Simulation summary

When CaGa2SiPN3 (Cm, No. 8) is calculated with OFR2 (remark: doubtful: the cell and its end members may not have kept one structure), the enthalpy of mixing ΔH_mix from the I-42m end members CaGa2SiN4 and CaGa2SiP4 is 92.31 meV/atom.